Calculated properties

According to PBEsol on r²SCAN+rVV10 geometries, an unsupported 8-cation-layer (101) slab cleaved from ferroelectric o-Hf0.5Zr0.5O2 (Pca21) (polar axis c, Hf and Zr in alternate planes, at -3% biaxial strain, with 1 × (OH⁻ added on the positive face and H⁺ added on the negative face) per 35 Å² cell) (remark: not checked against measurements) has a γ_surf (mean of both faces, relative to the equally strained crystal and free H2O at 0 K) of 1.06 J/m2, an energy relative to the bulk monoclinic (P21/c) phase without strain and free H2O at 0 K of 411.9 meV per cation and a ΔE_bulk of the parent crystal at the same strain vs. the strain-free m-phase (P21/c) of 124.4 meV per cation.
According to ωB97M-V//r²SCAN+rVV10, the ligand transfer F* + AlCl(CH3)2 → Cl* + AlF(CH3)2, which hands Cl to a top Al atom (originally bonded to 6 F) on α-AlF3(01-12) at its sixfold-coordinated site (surface unit cell of 1.92 nm²) (remark: r2SCAN+rVV10 missed its lab check on barriers; a higher saddle may lie on the way; a lower path may exist) has a ΔE‡ relative to the adsorbed state of 1.24 eV, an ETS − E_separated reactants of -0.93 eV, a reverse activation barrier relative to the adsorbed products of 1.76 eV and an effective activation energy Ea,eff (largest uphill climb from any state to a later one, desorption included) of 2.79 eV.
According to HSE06//r²SCAN+rVV10, initially bare bixbyite In2O3(111), after replacing 0.6 O per nm² by S (surface unit cell of 1.78 nm²) has a highest occupied energy level in the top half of the slab with respect to vacuum of -7.32 eV and an E_LUMO − E_vac for the upper half of the slab of -4.90 eV.
At the r²SCAN+rVV10 level, the reaction O-H* + MoOCl4 → O-MoOCl3* + HCl at a full inhibitor layer of (dimethylamino)trimethylsilane (bound by SiMe3(NMe2) + H* → SiC3H9* + C2H7N; 2.7 per nm²) on amorphous Al2O3 surface bearing 7.2 OH groups per nm² (1.11 nm² surface unit cell) (remark: one patch of a glass that a learned potential made; the slab has a lower form) shows a partial charge of the reacting O atom at the transition state from Bader analysis of -1.20 e, a partial charge of the reacting H atom at the transition state from Bader analysis of 0.35 e, a partial charge of the reacting Mo atom at the transition state from Bader analysis of 2.49 e and a partial charge of the reacting Cl atom at the transition state from Bader analysis of -0.36 e.